According to r2SCAN with spin–orbit coupling, positive charge carriers (holes) in Ag2 O7 P2 Pd1 [C2/c, monoclinic] (remark: The undoped crystal's own electrons and holes change the coefficient by 10 μV/K or more up to 10¹⁸ per cm³ at 900 K, and the second set's often at heavier doping and lower temperature too. Those values hang on the gap, and on giving electrons and holes the same relaxation time. r2SCAN usually makes a gap too narrow. HSE06 gives these bands a gap of 3.13 eV) has a Seebeck coefficient at 900 K (doping 1e+18 per cm³) of 763 μV/K, a Seebeck coefficient at 900 K (doping 1e+19 per cm³) of 578 μV/K, a Seebeck coefficient at 900 K (doping 1e+20 per cm³) of 380 μV/K and a Seebeck coefficient at 900 K (doping 1e+21 per cm³) of 182 μV/K.
According to r2SCAN with spin–orbit coupling, electrons in rock-salt YBi [Fm-3m] (remark: The undoped crystal's own electrons and holes change the coefficient by 10 μV/K or more up to 10²¹ per cm³ at 300 K, up to 10²¹ at 600 K and up to 10²¹ at 900 K, and the second set's often at heavier doping and lower temperature too. Those values hang on the overlap, and on giving electrons and holes the same relaxation time. r2SCAN can close a real gap. HSE06 gives these bands no gap) has a Seebeck coefficient at 900 K (doping 1e+18 per cm³) of -19 μV/K, a Seebeck coefficient at 900 K (doping 1e+19 per cm³) of -19 μV/K, a Seebeck coefficient at 900 K (doping 1e+20 per cm³) of -20 μV/K and a Seebeck coefficient at 900 K (doping 1e+21 per cm³) of -25 μV/K.